Computed values

PET-OMat-S (machine-learned potential) run on Zr4AgZn3 (space group P4/mmm) finished: modulus of rigidity (Hill average) = 33.73 GPa, E_Hill = 91.24 GPa, C11 = 121.8 GPa, C12 = 92.00 GPa, C13 = 94.61 GPa, C33 = 121.8 GPa
HSEsol run on GaCdBaGe2 (space group No. 119) finished: computed bandgap energy = 0.0 eV